HSE06 hybrid DFT predicts that TiGa2Al [I-4m2] has a θD from elastic constants of 518.8 K. PET-OMAD-S (machine-learned potential) predicts that elemental tin [Cmcm, #63] has a θD from elastic constants of 161.0 K. Experiment gives Sn (phase not stated) a Debye temperature of 200 K (low-temperature limit).